Computed values

formula, space group, method, result
KW3Cl9, "P-31m, No. 162", r2SCAN+U, electron mass m* in the basal (ab) plane 18 m_0; electron effective mass along the c axis 9.4 m_0
La6Ge3Se14, "P3, No. 143", r2SCAN+rVV10 shifted to the HSE06 gap, computed onset energy in excess of the band gap Eg 0.13 eV; direct absorption onset at α = 10 μm⁻¹ 2.77 eV; direct-transition absorption coefficient α(589 nm) 1.9 per μm; ideal PCE at 0.5 μm absorber thickness (direct transitions only) 20.7 %
KHF2, "R-3m, No. 166", r2SCAN with spin–orbit coupling, spin splitting of the valence band 0.00 meV; coefficient α of the SOC-induced valence-band spin splitting 0.00 eV Å; CB spin splitting 0.00 meV; coefficient α of the linear-in-k spin splitting in the conduction band 0.00 eV Å
V3Ag, Cmmm, DFT-r2SCAN, enthalpy of formation 0.15 eV per atom
Mg2TiGa, P4/mmm, DFT-r2SCAN, logarithmic volume derivative of the magnetic moment 1.02; inverse volume compressibility 70.4 GPa
Y2RhIrSi4, "Amm2, No. 38", DFT-r2SCAN, real part of the dielectric function at 633 nm -1.9; imaginary part of the relative permittivity at 633 nm 14
Zr2PdZn, P4/mmm, DFT-r2SCAN, Zr–Zn nearest-neighbor distance 2.88 Å; Zr–Pd nearest-neighbor distance 2.89 Å
TlCdPaBr6, "P-31c, No. 163", r2SCAN+rVV10, Br quadrupolar coupling magnitude 95.3 MHz; maximum bromine nuclear quadrupole resonance (NQR) frequency 52.7 MHz
Sc6PTe5, "C2/m, No. 12", DFT-r2SCAN, C44 43.9 GPa; C55 44.8 GPa; C66 34.5 GPa; C15 -9.7 GPa; C25 7.3 GPa; C35 0.4 GPa
Pb2ZrTiO6, "P4mm, No. 99", DFT-r2SCAN, me* 1.10 m_0
Cm2Ni2Cu, "Immm, No. 71", DFT-r2SCAN, ⟨V_Bader⟩(Cm) 20.8 Å³; mean atoms-in-molecules (AIM) basin volume for Ni 16.1 Å³; mean atoms-in-molecules (AIM) basin volume for Cu 16.2 Å³
C5H5Ag2Cl2NS, "P21/c, No. 14", r2SCAN+rVV10, C11 29.6 GPa; C12 17.3 GPa; C13 20.8 GPa; C22 31.1 GPa; C23 15.6 GPa; C33 47.8 GPa
C16H12BF4FeNO2, "P-1, No. 2", r2SCAN+rVV10, principal EFG component Vzz at the B site 0.102 ×10²¹ V/m²; (Vxx − Vyy)/Vzz at the B site 0.83; B quadrupolar coupling magnitude 0.100 MHz; maximum boron nuclear quadrupole resonance (NQR) frequency 0.055 MHz
SrHgO2, "R-3m, No. 166", DFT-r2SCAN, mean atoms-in-molecules (AIM) basin volume for Sr 17.3 Å³; mean atoms-in-molecules (AIM) basin volume for Hg 28.8 Å³; mean atoms-in-molecules (AIM) basin volume for O 17.3 Å³
KNaCeSe3, P21/m, r2SCAN+rVV10, electron DOS mass mde 37 m_0; conduction band effective density of states Nc at room temperature 5.7e+21 cm⁻³; spacing of the two lowest CBs 0.00 eV; hole effective mass mh* 3.4 m_0; density of states effective mass of holes 7.0 m_0; effective density of states at the valence band edge at room temperature 4.7e+20 cm⁻³
SnNb3S6, P63/mcm, DFT-r2SCAN, number of 5s electrons per tin atom in filled states 1.9; centre of gravity of the occupied Sn 5s states with respect to the Fermi energy -5.78 eV; number of 5p electrons per tin atom in filled states 1.5; number of 4d electrons per niobium atom in filled states 4.1; number of 3p electrons per sulfur atom in filled states 4.4; centre of gravity of the occupied S 3p states with respect to the Fermi energy -3.65 eV